DFT results

According to r2SCAN, VC (vanadium(IV) carbide) (space group Fm-3m) ([111] tensile deformation with full transverse and shear relaxation) (remark: run without spin, though a magnetic state lies lower at the highest stress; past the first instability in r2SCAN) has a shortest V-C distance (among the unstrained crystal's neighbours, at the highest stress) of 2.25 Å and a longest V-C distance (among the unstrained crystal's neighbours, at the highest stress) of 2.25 Å.